Computed values

Compound & Case & Method & Remark & Segregation energy relative to a substitutional site in bulk Mo (negative = favorable segregation) [eV] \\
\hline
Ti at the Σ5 (001) twist grain boundary in bcc Mo & substituting on the most compressed Mo site, one solute atom per 0.99 nm² & DFT-r2SCAN & this method missed its lab check & 0.37 \\